First-principles data

Compound	Symmetry	Theory	Remark	Result	lab value
CaGeSe2	Pm	r²SCAN+rVV10	-	lattice thermal conductivity κa at room temperature from r2SCAN BTE calculations 3.85 W m-1 K-1; r2SCAN lattice thermal conductivity κL in the b direction at room temperature from the phonon Boltzmann equation 5.63 W m-1 K-1; lattice thermal conductivity along the c axis at room temperature (BTE, r2SCAN) 3.85 W m-1 K-1; MFP below which phonons contribute 50% of κ_lat at room temperature (r²SCAN, BTE) 13.9 nm; mean κ_lat at room temperature with no phonon–isotope scattering (r2SCAN phonon BTE) 4.56 W m-1 K-1; four-phonon contribution to the total scattering rate of heat-carrying phonons at room temperature (BTE, r2SCAN) 9.1 %	-
SbO(PO4)	C2/c, No. 15	r2SCAN	-	lattice thermal conductivity κa at room temperature from r2SCAN BTE calculations 5.82 W m-1 K-1; r2SCAN lattice thermal conductivity κL in the b direction at room temperature from the phonon Boltzmann equation 4.77 W m-1 K-1; lattice thermal conductivity along the c axis at room temperature (BTE, r2SCAN) 8.41 W m-1 K-1; MFP below which phonons contribute 50% of κ_lat at room temperature (r²SCAN, BTE) 28.7 nm; mean κ_lat at room temperature with no phonon–isotope scattering (r2SCAN phonon BTE) 6.54 W m-1 K-1; four-phonon contribution to the total scattering rate of heat-carrying phonons at room temperature (BTE, r2SCAN) 27.4 %	-
calcium oxide (CaO)	-	r²SCAN+rVV10	-	lattice thermal conductivity κa at room temperature from r2SCAN BTE calculations 31.83 W m-1 K-1; r2SCAN lattice thermal conductivity κL in the b direction at room temperature from the phonon Boltzmann equation 31.83 W m-1 K-1; lattice thermal conductivity along the c axis at room temperature (BTE, r2SCAN) 31.83 W m-1 K-1; MFP below which phonons contribute 50% of κ_lat at room temperature (r²SCAN, BTE) 34.7 nm; mean κ_lat at room temperature with no phonon–isotope scattering (r2SCAN phonon BTE) 33.38 W m-1 K-1; four-phonon contribution to the total scattering rate of heat-carrying phonons at room temperature (BTE, r2SCAN) 9.7 %	thermal conductivity 14 W/(m K) (ceramic, pore-free)
Mg2ScSbO6	R3, No. 146	r2SCAN	-	lattice thermal conductivity κa at room temperature from r2SCAN BTE calculations 12.10 W m-1 K-1; r2SCAN lattice thermal conductivity κL in the b direction at room temperature from the phonon Boltzmann equation 12.10 W m-1 K-1; lattice thermal conductivity along the c axis at room temperature (BTE, r2SCAN) 11.76 W m-1 K-1; MFP below which phonons contribute 50% of κ_lat at room temperature (r²SCAN, BTE) 55.4 nm; mean κ_lat at room temperature with no phonon–isotope scattering (r2SCAN phonon BTE) 12.09 W m-1 K-1; four-phonon contribution to the total scattering rate of heat-carrying phonons at room temperature (BTE, r2SCAN) 2.8 %	-
parsonsite (Pb2UO2(PO4)2)	-	r2SCAN	-	lattice thermal conductivity κa at room temperature from r2SCAN BTE calculations 1.27 W m-1 K-1; r2SCAN lattice thermal conductivity κL in the b direction at room temperature from the phonon Boltzmann equation 0.95 W m-1 K-1; lattice thermal conductivity along the c axis at room temperature (BTE, r2SCAN) 0.95 W m-1 K-1; MFP below which phonons contribute 50% of κ_lat at room temperature (r²SCAN, BTE) 16.4 nm; mean κ_lat at room temperature with no phonon–isotope scattering (r2SCAN phonon BTE) 1.05 W m-1 K-1; four-phonon contribution to the total scattering rate of heat-carrying phonons at room temperature (BTE, r2SCAN) 16.5 %	-
orthorhombic indium monosulfide	-	r²SCAN+rVV10	-	lattice thermal conductivity κa at room temperature from r2SCAN BTE calculations 3.38 W m-1 K-1; r2SCAN lattice thermal conductivity κL in the b direction at room temperature from the phonon Boltzmann equation 5.65 W m-1 K-1; lattice thermal conductivity along the c axis at room temperature (BTE, r2SCAN) 7.94 W m-1 K-1; MFP below which phonons contribute 50% of κ_lat at room temperature (r²SCAN, BTE) 81.0 nm; mean κ_lat at room temperature with no phonon–isotope scattering (r2SCAN phonon BTE) 5.67 W m-1 K-1; four-phonon contribution to the total scattering rate of heat-carrying phonons at room temperature (BTE, r2SCAN) 7.0 %	-
Al2Ge2O7	C2/c	r2SCAN	-	lattice thermal conductivity κa at room temperature from r2SCAN BTE calculations 12.02 W m-1 K-1; r2SCAN lattice thermal conductivity κL in the b direction at room temperature from the phonon Boltzmann equation 12.14 W m-1 K-1; lattice thermal conductivity along the c axis at room temperature (BTE, r2SCAN) 11.82 W m-1 K-1; MFP below which phonons contribute 50% of κ_lat at room temperature (r²SCAN, BTE) 118.1 nm; mean κ_lat at room temperature with no phonon–isotope scattering (r2SCAN phonon BTE) 12.22 W m-1 K-1; four-phonon contribution to the total scattering rate of heat-carrying phonons at room temperature (BTE, r2SCAN) 10.3 %	-
MgSiTeO6	P-31c, No. 163	r2SCAN	-	lattice thermal conductivity κa at room temperature from r2SCAN BTE calculations 20.04 W m-1 K-1; r2SCAN lattice thermal conductivity κL in the b direction at room temperature from the phonon Boltzmann equation 20.04 W m-1 K-1; lattice thermal conductivity along the c axis at room temperature (BTE, r2SCAN) 7.72 W m-1 K-1; MFP below which phonons contribute 50% of κ_lat at room temperature (r²SCAN, BTE) 59.0 nm; mean κ_lat at room temperature with no phonon–isotope scattering (r2SCAN phonon BTE) 16.36 W m-1 K-1; four-phonon contribution to the total scattering rate of heat-carrying phonons at room temperature (BTE, r2SCAN) 3.8 %	-
LaSc3Te6	P21/m	r²SCAN+rVV10	-	lattice thermal conductivity κa at room temperature from r2SCAN BTE calculations 1.22 W m-1 K-1; r2SCAN lattice thermal conductivity κL in the b direction at room temperature from the phonon Boltzmann equation 2.69 W m-1 K-1; lattice thermal conductivity along the c axis at room temperature (BTE, r2SCAN) 1.72 W m-1 K-1; MFP below which phonons contribute 50% of κ_lat at room temperature (r²SCAN, BTE) 21.4 nm; mean κ_lat at room temperature with no phonon–isotope scattering (r2SCAN phonon BTE) 1.89 W m-1 K-1; four-phonon contribution to the total scattering rate of heat-carrying phonons at room temperature (BTE, r2SCAN) 5.4 %	-
indium tin telluride In2SnTe	I-42d, No. 122	r2SCAN	without scattering by electrons	lattice thermal conductivity κa at room temperature from r2SCAN BTE calculations 4.27 W m-1 K-1; r2SCAN lattice thermal conductivity κL in the b direction at room temperature from the phonon Boltzmann equation 4.27 W m-1 K-1; lattice thermal conductivity along the c axis at room temperature (BTE, r2SCAN) 3.99 W m-1 K-1; mean κ_lat at room temperature with no phonon–isotope scattering (r2SCAN phonon BTE) 4.21 W m-1 K-1; κL along the highest-κ direction at room temperature (r2SCAN, BTE) 4.27 W m-1 K-1	-
ruthenium tetraphosphide (RuP4)	P21/c, No. 14	r2SCAN	-	lattice thermal conductivity κa at room temperature from r2SCAN BTE calculations 28.34 W m-1 K-1; r2SCAN lattice thermal conductivity κL in the b direction at room temperature from the phonon Boltzmann equation 21.52 W m-1 K-1; lattice thermal conductivity along the c axis at room temperature (BTE, r2SCAN) 27.58 W m-1 K-1; MFP below which phonons contribute 50% of κ_lat at room temperature (r²SCAN, BTE) 145.1 nm; mean κ_lat at room temperature with no phonon–isotope scattering (r2SCAN phonon BTE) 26.93 W m-1 K-1; four-phonon contribution to the total scattering rate of heat-carrying phonons at room temperature (BTE, r2SCAN) 1.6 %	-
beryllium tungsten oxide Be4WO7	F-43m, No. 216	r2SCAN	-	lattice thermal conductivity κa at room temperature from r2SCAN BTE calculations 41.99 W m-1 K-1; r2SCAN lattice thermal conductivity κL in the b direction at room temperature from the phonon Boltzmann equation 41.99 W m-1 K-1; lattice thermal conductivity along the c axis at room temperature (BTE, r2SCAN) 41.99 W m-1 K-1; MFP below which phonons contribute 50% of κ_lat at room temperature (r²SCAN, BTE) 148.6 nm; mean κ_lat at room temperature with no phonon–isotope scattering (r2SCAN phonon BTE) 42.73 W m-1 K-1; four-phonon contribution to the total scattering rate of heat-carrying phonons at room temperature (BTE, r2SCAN) 2.9 %	-